Calculated properties

When Hf2CN in P4/mmm is calculated with PBE (remark: doubtful: it includes the strain energy of another functional's geometry), the energy of mixing ΔE_mix (reference states: HfC and HfN, both in space group Fm-3m) is -68.11 meV per atom.